r²SCAN+rVV10 shifted to the HSE06 gap gives C40H28MnN2O6 in P-1 a theoretical offset of the absorption onset above the band gap of 0.86 eV, an absorption threshold for vertical transitions at α = 10 μm⁻¹ of 3.21 eV, an α$_{dir}$(589 nm) of 0.00 per μm and an ideal solar cell efficiency for a 0.5 μm thick absorber with direct absorption only of 7.3 %.
r²SCAN shifted to the HSE06 gap gives Li$_{2}$CrPoO$_{6}$ in No. 146 a theoretical offset of the absorption onset above the band gap of 0.14 eV, an absorption threshold for vertical transitions at α = 10 μm⁻¹ of 2.59 eV, an α$_{dir}$(589 nm) of 0.00 per μm and an ideal solar cell efficiency for a 0.5 μm thick absorber with direct absorption only of 10.3 %.